{"compound": "h-boron nitride", "space_group": "P6₃/mmc", "system": "Oᵢ center", "method": "DFT-HSE06", "r_min(O–B), charge state q = 0 [Å]": 1.45, "r_min(O–B), charge state q = -1 [Å]": 1.51, "r_min(O–B), charge state q = -2 [Å]": 1.56}